DFT results

aqueous cleavage of the Si-N bond of Si(OSi(OH)3)(OH)2-NHSiH3 (a cluster model of nitride with silica on it) by HF2⁻ with NH4⁺, 3 extra explicit H2O, [preassociated etchant] = 1 M, associative mechanism; r²SCAN-D4/SMD//B3LYP-D4 (remark: this method missed its lab check; ωB97M-V's Si-N barriers are far below those from measured etch rates); Gibbs free energy of activation ΔG‡ at 25 °C for the greatest climb from the reactants or any previously reached minimum 31.2 kJ/mol; lg(k/s⁻¹) per bond from Eyring theory at 25 °C and c(preassociated etchant) = 1 mol/L 7.3
wet-etch cleavage of the Si–P bond of SiF₃–PH₂ (Si:P cluster model) by HF₂⁻(aq), 3 additional explicit water molecules, 1 M etchant, associative pathway, not the lowest path found; PBE0-D3(BJ)/SMD//B3LYP-D4 (remark: this method missed its lab check; rough, as a constrained structure stands in for a saddle); Gibbs free energy of activation ΔG‡ at 25 °C for the greatest climb from the reactants or any previously reached minimum 39.9 kJ/mol
the aqueous cleavage of the Ge-Si bond of GeH(SiH3)(OH)-SiH3 (a cluster model of SiGe) by HF2⁻ with NH4⁺, 3 further explicit waters, etchant at 1 mol/L, its parts already together, direct path with no adduct; PBE0-D3(BJ)/SMD//B3LYP-D4 (remark: this method missed its lab check; ωB97M-V's barriers for Ge and SiGe are far above those from measured etch rates); Gibbs free energy of activation ΔG‡ at 25 °C for the greatest climb from the reactants or any previously reached minimum 141.9 kJ/mol; lg(k/s⁻¹) per bond from Eyring theory at 25 °C and c(preassociated etchant) = 1 mol/L -12.1
aqueous oxidation of the Si-H bond of Si(OH)-H on an edge of a ten-atom cage cut from silicon and capped with H, as on a (100) face (a cluster model of silicon) by peracetic acid with HF, 3 additional explicit water molecules, 1 M preassociated etchant, stepwise oxidation; LC-ωPBE-D3(BJ)/SMD//B3LYP-D4 (remark: this method missed its lab check); Gibbs free energy of activation ΔG‡ at 25 °C for the greatest climb from the reactants or any previously reached minimum 113.4 kJ/mol; lg(k/s⁻¹) per bond from Eyring theory at 25 °C and c(preassociated etchant) = 1 mol/L -7.1